AlTa2 [I41/amd] by HSE (remark: doubtful: the average over energy may be far from the value at the Fermi level itself, and can even change the other way) → mean density of states in a window of roughly ±0.4 eV centred on EF 0.358 states/eV per atom
IrZn15 [P-6m2] by r²SCAN → mean density of states in a window of roughly ±0.4 eV centred on EF 0.217 states/eV per atom
Sc4SbS3 [P63/mmc] by OFR2 → mean density of states in a window of roughly ±0.4 eV centred on EF 0.486 states/eV per atom
CoNiCu6Al4 [C2/m] by r²SCAN → mean density of states in a window of roughly ±0.4 eV centred on EF 0.445 states/eV per atom, degree of spin polarisation around EF -28.58 %, largest local spin magnetic moment μ_spin 1.941 Bohr magnetons
N5Nb4 [I4/m], B_N center (4-fold site), 1 in 20 by r²SCAN → mean density of states in a window of roughly ±0.4 eV centred on EF 0.213 states/eV per atom
AuCaSr2 [Cmcm] by r²SCAN → mean density of states in a window of roughly ±0.4 eV centred on EF 0.906 states/eV per atom
Ba3Fe2InO9 [P-3m1], Cu substituting for Fe, 1 in 4 by r²SCAN → mean density of states in a window of roughly ±0.4 eV centred on EF 0.329 states/eV per atom, largest local spin magnetic moment μ_spin 2.791 Bohr magnetons
CuIrMg2O6 [R3], Cd_Cu center, 1 in 4 by AM05 → mean density of states in a window of roughly ±0.4 eV centred on EF 0.586 states/eV per atom
Al3NbPd2 [P4/mmm], vanadium-on-Nb substitution, 1 in 4 by LDA → mean density of states in a window of roughly ±0.4 eV centred on EF 0.400 states/eV per atom
Ag7AuAl2Sb [Cm] by GGA-PBEsol → mean density of states in a window of roughly ±0.4 eV centred on EF 0.290 states/eV per atom, polycrystalline shear modulus in the Voigt-Reuss-Hill approximation 26.95 GPa, Young's modulus E in the Hill approximation 74.74 GPa, Poisson's ratio (Hill) 0.387, longitudinal sound velocity vl (polycrystalline) 3.829 km/s, transverse elastic wave velocity in the polycrystal 1.646 km/s
Ti2Pd3Te8Se2 [P3m1], Nb substituting for Ti (next to 3 Se and 3 Te), 1 in 6 by v2-sregTM → mean density of states in a window of roughly ±0.4 eV centred on EF 0.595 states/eV per atom
AlCuPt2 [P4/mmm], Si_Al center, 1 in 8 by r²SCAN → mean density of states in a window of roughly ±0.4 eV centred on EF 0.206 states/eV per atom
GeHf4Si [I422], neutral V_Hf center, 24-atom cell by r²SCAN → mean density of states in a window of roughly ±0.4 eV centred on EF 0.627 states/eV per atom
Mn2Rh3Sb [P-3m1], Cu_Mn center, 1 in 12 by GGA-PBEsol → mean density of states in a window of roughly ±0.4 eV centred on EF 0.569 states/eV per atom, degree of spin polarisation around EF -3.08 %, total spin magnetic moment of the cell 50.96 Bohr magnetons, largest local spin magnetic moment μ_spin 3.801 Bohr magnetons
In4LaPd [P21/m] by GGA-PBEsol → mean density of states in a window of roughly ±0.4 eV centred on EF 0.372 states/eV per atom
L10 titanium aluminide, Y_Ti center, 1 in 16 by HSE → mean density of states in a window of roughly ±0.4 eV centred on EF 0.593 states/eV per atom